Calculated properties

revTPSS predicts that tetragonal ScYSi (I4/mmm) (remark: the magnetic order is undecided) has a maximum local magnetic moment of 0.09 μ_B, a magnetic polarization J of 0.06 T, an abs((N_↑ − N_↓)/(N_↑ + N_↓)) at E$_F$ of 8 % and an energetic preference for ferromagnetism over the lowest-lying alternative ordering of 1 meV per magnetic atom. r2SCAN+U+rVV10 predicts that BiCuNi2O6 (R3) has an atomic volume of 10.6 Å^3/atom. DFT (r2SCAN) gives trigonal AgScTe$_2$O$_6$ (P$\bar{3}$m1) a magnetization M of 0.00 μB/atom. r2SCAN+U gives rhombohedral CrF$_3$ (R$\bar{3}$c) a magnetization M of 0.00 μB/atom. DFT (r2SCAN) predicts that CrGe2 (P4/mmm) has a magnetization M of 0.00 μB/atom. r2SCAN+rVV10 predicts that orthorhombic MnCrAsF (Pmmn) has a ρ of 5.07 g/cc, an energy relative to the most stable decomposition products of 203 meV/atom, a cohesive energy E$_c$ of 3.90 eV per atom and a density of states at the Fermi energy of 0.29 per eV per atom. DFT (r2SCAN) gives Ca3RhBi3 (Immm) a ρ of 6.94 g/cc, an energy relative to the most stable decomposition products of 27 meV/atom, a cohesive energy E$_c$ of 3.46 eV per atom and a density of states at the Fermi energy of 0.14 per eV per atom. r2SCAN+rVV10 gives YInHfTe5 (Pm) a ρ of 6.13 g/cc, an energy relative to the most stable decomposition products of 56 meV/atom and a cohesive energy E$_c$ of 4.24 eV per atom.